1. gaseous CHF2CF2CH2F⁻, doublet, in loosely held pieces, anion of: 1,1,2,2,3-pentafluoropropane: ωB97X-D3(BJ) (remark: the ion is at best metastable) Hirshfeld q_min(F) -0.64 e, most positive F net atomic charge by Hirshfeld partitioning -0.11 e, lowest Hirshfeld spin population on a single F atom 0.01, maximum Hirshfeld spin population ρs(F) 0.05
2. gaseous i-C3F7CN⁺, doublet, much stretched, cation of: heptafluoroisobutyronitrile: ωB97X-D3(BJ) (remark: DFT may falsely share the charge between the ion's pieces) Hirshfeld q_min(F) -0.03 e, most positive F net atomic charge by Hirshfeld partitioning 0.07 e, Hirshfeld q_min(C) 0.08 e, most positive C net atomic charge by Hirshfeld partitioning 0.39 e, Hirshfeld partial charge on nitrogen -0.03 e, lowest Hirshfeld spin population on a single F atom 0.00
3. gaseous i-C3F7CN, name: heptafluoroisobutyronitrile: ωB97X-D3(BJ) Hirshfeld q_min(F) -0.06 e, most positive F net atomic charge by Hirshfeld partitioning -0.04 e, Hirshfeld q_min(C) 0.03 e, most positive C net atomic charge by Hirshfeld partitioning 0.22 e, Hirshfeld partial charge on nitrogen -0.16 e
4. gaseous C6F14⁺, doublet, cation of: perfluorohexane: ωB97X-D3(BJ) Hirshfeld q_min(F) -0.04 e, most positive F net atomic charge by Hirshfeld partitioning 0.02 e, Hirshfeld q_min(C) 0.16 e, most positive C net atomic charge by Hirshfeld partitioning 0.25 e, lowest Hirshfeld spin population on a single F atom 0.01, maximum Hirshfeld spin population ρs(F) 0.07
5. gaseous CF2=C=CF2⁺, doublet, cation of: tetrafluoroallene: ωB97X-D3(BJ) Hirshfeld q_min(F) 0.08 e, most positive F net atomic charge by Hirshfeld partitioning 0.09 e, Hirshfeld q_min(C) 0.01 e, most positive C net atomic charge by Hirshfeld partitioning 0.34 e, lowest Hirshfeld spin population on a single F atom 0.01, maximum Hirshfeld spin population ρs(F) 0.03
6. gaseous CF2CFCF2, name: pentafluoroallyl radical: ωB97X-D3(BJ) Hirshfeld q_min(F) -0.05 e, most positive F net atomic charge by Hirshfeld partitioning -0.04 e, Hirshfeld q_min(C) -0.02 e, most positive C net atomic charge by Hirshfeld partitioning 0.12 e, lowest Hirshfeld spin population on a single F atom -0.02, maximum Hirshfeld spin population ρs(F) 0.07
7. gaseous 2-C4F8⁺, doublet, cation of: (E)-octafluoro-2-butene: ωB97X-D3(BJ) Hirshfeld q_min(F) -0.02 e, most positive F net atomic charge by Hirshfeld partitioning 0.11 e, Hirshfeld q_min(C) 0.19 e, most positive C net atomic charge by Hirshfeld partitioning 0.25 e, lowest Hirshfeld spin population on a single F atom 0.00, maximum Hirshfeld spin population ρs(F) 0.13
8. gaseous C2F3⁻, singlet, anion of: trifluorovinyl radical: ωB97X-D3(BJ) Hirshfeld q_min(F) -0.21 e, most positive F net atomic charge by Hirshfeld partitioning -0.14 e, Hirshfeld q_min(C) -0.43 e, most positive C net atomic charge by Hirshfeld partitioning -0.06 e
9. gaseous CF3CH2OCF2CHF2⁺, doublet, cation of: 1,1,2,2-tetrafluoroethyl 2,2,2-trifluoroethyl ether: ωB97X-D3(BJ) Hirshfeld q_min(F) -0.07 e, most positive F net atomic charge by Hirshfeld partitioning 0.03 e, algebraically smallest Hirshfeld (stockholder) charge on an individual C atom not attached to H 0.24 e, maximum partial charge (Hirshfeld) on one C with no bonded H neighbors 0.31 e, stockholder (Hirshfeld) charge on the CH2 group 0.25 e, Hirshfeld partial charge on oxygen -0.06 e
10. gaseous CHF2CF2CH2F⁺, doublet, cation of: 1,1,2,2,3-pentafluoropropane: ωB97X-D3(BJ) Hirshfeld q_min(F) -0.05 e, most positive F net atomic charge by Hirshfeld partitioning 0.04 e, stockholder (Hirshfeld) charge on the CH2 group 0.27 e, Hirshfeld net atomic charge of the C with no bonded H neighbors 0.22 e, stockholder (Hirshfeld) charge on the CH group 0.38 e, lowest Hirshfeld spin population on a single F atom 0.00
11. gaseous c-C4F8O⁺, doublet, cation of: octafluorotetrahydrofuran: ωB97X-D3(BJ) Hirshfeld q_min(F) -0.02 e, most positive F net atomic charge by Hirshfeld partitioning 0.05 e, Hirshfeld q_min(C) 0.17 e, most positive C net atomic charge by Hirshfeld partitioning 0.32 e, Hirshfeld partial charge on oxygen -0.07 e, lowest Hirshfeld spin population on a single F atom 0.00
12. gaseous C2F3Cl⁺, doublet, cation of: chlorotrifluoroethylene: ωB97X-D3(BJ) Hirshfeld q_min(F) 0.06 e, most positive F net atomic charge by Hirshfeld partitioning 0.08 e, Hirshfeld q_min(C) 0.17 e, most positive C net atomic charge by Hirshfeld partitioning 0.30 e, Hirshfeld partial charge on chlorine 0.29 e, lowest Hirshfeld spin population on a single F atom 0.08
13. gaseous CF3CH=CHCF3⁻, doublet, anion of: (E)-1,1,1,4,4,4-hexafluoro-2-butene: ωB97X-D3(BJ) Hirshfeld q_min(F) -0.17 e, most positive F net atomic charge by Hirshfeld partitioning -0.12 e, Hirshfeld charge on each C atom that bears no H 0.15 e, Hirshfeld charge q(CH) per group -0.23 e, lowest Hirshfeld spin population on a single F atom 0.01, maximum Hirshfeld spin population ρs(F) 0.04
14. gaseous CF2CFCF2⁻, singlet, anion of: pentafluoroallyl radical: ωB97X-D3(BJ) Hirshfeld q_min(F) -0.21 e, most positive F net atomic charge by Hirshfeld partitioning -0.09 e, Hirshfeld q_min(C) -0.23 e, most positive C net atomic charge by Hirshfeld partitioning 0.03 e
15. gaseous (CF3)2CO⁻, doublet, anion of: hexafluoroacetone: ωB97X-D3(BJ) Hirshfeld q_min(F) -0.14 e, most positive F net atomic charge by Hirshfeld partitioning -0.10 e, Hirshfeld q_min(C) -0.15 e, most positive C net atomic charge by Hirshfeld partitioning 0.16 e, Hirshfeld partial charge on oxygen -0.40 e, lowest Hirshfeld spin population on a single F atom 0.00
16. gaseous i-C3F7I⁻, doublet, anion of: heptafluoro-2-iodopropane: ωB97X-D3(BJ) Hirshfeld q_min(F) -0.12 e, most positive F net atomic charge by Hirshfeld partitioning -0.09 e, Hirshfeld q_min(C) -0.12 e, most positive C net atomic charge by Hirshfeld partitioning 0.16 e, Hirshfeld partial charge on iodine -0.49 e, lowest Hirshfeld spin population on a single F atom 0.00